Formula, Case, Functional, Remark, Activation barrier (from the adsorbed state) [eV], Transition-state energy (relative to the separated reactants) [eV]
"methylated amorphous SiO2 (a model of SiOCH), with 2.8 Si-CH3 and 1.4 OH per nm², carrying the product of O-H* + Mo(PhEt)2 → O-Mo(PhEt)(PhEt·H)*", "reaction Mo(PhEt)(PhEt·H)* + H2 → Mo(PhEt·H)(H2)* + PhEt (with the co-reactant's H-H bond parted), in-plane cell area 1.45 nm²", r2SCAN+rVV10, "not checked against measurements; a lower path may exist; an approximate top, which may be no true saddle; its electronic state is in doubt; one patch of a glass that a learned potential made; the precursor's own reaction is doubtful; the slab may have a lower form", 1.11, 1.04